At the ωB97M-V//ωB97X-D3(BJ) level, the gas-phase EI fragmentation pathway Si(OH)3 + e⁻ → [Si(OH)2]⁺ + OH + 2e⁻ (remark: not checked against measurements) shows a thermochemical threshold Eth(0 K) of 12.34 eV.
At the HSE06 + a hydrogenic model with r²SCAN's band mass level, a Ru interstitial defect (Ru_{i}) in β-molybdenum disilicide in #180 (remark: an unsure finite-size correction; a lower state may be missing; less sure for a partly filled d or f shell; this method missed its lab check) shows an acceptor ionization energy (−/0) of 0.00 eV, an E_CBM - E(−/0) of 0.54 eV, an E(2−/−) - E_VBM of 0.00 eV and an E_CBM - E(2−/−) of 0.54 eV.